Simulation summary

CoS (F-43m) by HSE → ΔH_f 0.1 eV atom⁻¹ [experiment: CoS (P63/mmc): formation enthalpy -85 kJ/mol (298 K)]